Computed values

Calculations on monoclinic Sc6SiSn2Te3 in #12 with DFT-r2SCAN yield a formation enthalpy of -1.04 eV/atom.
Calculations on tetragonal Cl4Cu2Zn in #121 with DFT-r2SCAN yield a formation enthalpy of -0.91 eV/atom.